Simulation summary

1. KIBr in C2/m, no. 12: DFT (LDA) (remark: doubtful: it includes the strain energy of another functional's geometry) E<sub>mix</sub> (ref. KBr<sub>2</sub> and KI<sub>2</sub>, both C2/m) -41.12 meV/atom